tetragonal NaCu₂SbS₄ (I-42m)
functional: HSE06 hybrid DFT
calculated E_gap: 1.4 eV